First-principles data

We ran HSE06@PBE on GaP(110) surface (9.6 Å film) and found that its valence band maximum below the vacuum level is 5.75 eV. As measured, it has an ionisation energy of 5.98 eV (single crystal, (110) face, 1x1 surface).
We ran revPBE on ordered Sn0.5Ge0.25Si0.25(110) surface (No. 12) (6.1 Å film, hydrogen-capped) and found that its valence band maximum below the vacuum level is 4.96 eV.
When a 2D sheet of Janus SnSSe (4 layers) is calculated with DFT-LDA (remark: doubtful), the valence band maximum below the vacuum level is 6.77 eV.
When a (0001) slab of Ge3N4 (about 8 Å thick, with P for the outermost N) is calculated with PBE+D3, the valence band maximum below the vacuum level is 5.55 eV.
When a 2D sheet of 4H-SnS2 (2 layers) is calculated with HSE06@PBE, the valence band maximum below the vacuum level is 7.28 eV. Experiment gives SnS2 (P-3m1) an ionisation energy of 6.44 eV (single crystal, 300 K, slight surface contamination, possible band bending, XPS).
We ran PBE+D4 on CsAg3S2(100) surface (No. 12) (7.3 Å film) and found that its valence band maximum below the vacuum level is 4.07 eV.
When the (10-10) surface of wurtzite ZnSe (P63mc) (10.5 Å film) is calculated with DFT-LDA, the valence band maximum below the vacuum level is 5.88 eV. As measured, ZnSe (phase not stated) has an ionisation energy of 6.82 eV (photothreshold).
We ran DFT-LDA on 2H-AlP(11-20) surface (5.8 Å film) and found that its valence band maximum below the vacuum level is 5.94 eV.
We ran DFT-LDA on alpha-cristobalite SiO2(100) surface (7.6 Å film) and found that its valence band maximum below the vacuum level is 8.35 eV. In experiments on SiO2 (amorphous), the ionisation energy is 9.4 eV.
We ran HSE06@PBE on a 2D sheet of AlNbN2Br2 (No. 6) (1 layer) and found that its valence band maximum below the vacuum level is 6.18 eV.
We ran GGA-PBEsol on IrSbTe(100) surface (No. 29) (6.4 Å film) and found that its valence band maximum below the vacuum level is 4.86 eV.
We ran DFT-LDA on beta-Si3N4(0001) surface (5.8 Å film) and found that its valence band maximum below the vacuum level is 6.62 eV.